DFT results

With harmonic transition-state theory on r²SCAN+rVV10//rev-vdW-DF2, we obtain for the reaction Ru(EtCp)(dmpd)* → Ru(cyclo[C(CHCH3)CHCHCHCH])(dmpd)* + H* on Ru(0001) precovered with 5.0 H per nm² (1.59 nm² cell, dmpd: 2,4-dimethylpentadienyl) (remark: the same calculation in rev-vdW-DF2 missed its lab check on clean surfaces' barriers; the search may have missed a lower arrangement of the layer; any barrier to entering the layer is left out; may be too fast, as any rise to the separated fragments isn't counted) a log10 of the reaction probability per collision from the gas (300 °C, if the layer doesn't block it) of 0.0.
With harmonic transition-state theory on rev-vdW-DF2, we obtain for dissociation of adsorbed N₂H₄ into 2 adsorbed NH₂ on Mo(110) at a Br precoverage of 6.2 nm⁻² (periodic surface cell of 1.12 square nanometres) (remark: this method missed its lab check on clean surfaces' barriers; any barrier to entering the layer is left out) a log10 of the reaction probability per collision from the gas (300 °C, if the layer doesn't block it) of 0.0.